Compound	System	Theory	Remark	Log10 of the net rate per site in s⁻¹, ignoring competing reactions (150 °C)	Log10 of the net rate per site in s⁻¹, ignoring competing reactions (250 °C)	Log10 of the net rate per site in s⁻¹, ignoring competing reactions (350 °C)	Log10 of the net rate per site in s⁻¹, ignoring competing reactions (450 °C)
bare tetragonal W2N(001), of the β-Mo2N type	reaction aniline → NHPh* + H* (by N-H scission, on the surface's metal atoms), 1.46 nm² cell, gas at 10 Pa	transition-state theory on rev-vdW-DF2//r2SCAN+rVV10	this method missed its lab check on sticking probabilities; assumes that the H is carried off; its electronic state is in doubt; the slab has a lower form; with estimated vibrations	3.0	4.2	4.3	4.3